Within PBE0-D3(BJ), gaseous ZnMe(hfac) (hfac: hexafluoroacetylacetonato) is found to have a Zn-C bond length (central atom to ligand) of 1.922 Å, a Zn-O bond length (central atom to ligand) of 1.970 Å, an intrinsic atomic orbital partial charge on the central zinc of 1.33 e and a q(Zn) of the central atom from Bader analysis of 1.08 e. Within ωB97X-D3(BJ), gaseous ZnMe(SiMe3) (name: methyl(trimethylsilyl)zinc) is found to have a Zn–C distance (center to ligand) of 1.959 Å, a zinc–silicon distance of 2.374 Å and a θ(C–Zn–Si) of 180 degrees.